Simulation summary

When fluorine substituting for oxygen in 2H-silver aluminium oxide (at the chemical potentials of the host's decomposition phases) is calculated with r2SCAN with HSE06 band edges (remark: further charges may be stable), the formation energy at the VBM for charge state +1 is -0.11 eV.

When a gallium monovacancy in Ga7BN8 in Cm (4b site (0.34, 0.24, 0.17), under growth conditions most favorable to the defect) is calculated with r2SCAN with HSE06 band edges (remark: further charges may be stable), the formation energy at the VBM for charge state -3 is 12.02 eV.

When Al on Sn's site in alpha-PbO2-type SnO2 in Pbcn (in the growth that favours it most) is calculated with r2SCAN with HSE06 band edges (remark: further charges may be stable), the formation energy at the VBM for charge state 0 is 2.07 eV and the formation energy at the VBM for charge state -1 is 3.54 eV.

We ran r2SCAN with HSE06 band edges on phosphorus substituting for silicon in two-layer pseudowollastonite (monocalcium silicate) (Wyckoff 4e, fractional coordinates (0, 0.84, 0.25), defect formation energy minimized over allowed chemical potentials) and found that its formation energy at the VBM for charge state +1 is -3.18 eV and its formation energy at the VBM for charge state -1 is 6.39 eV.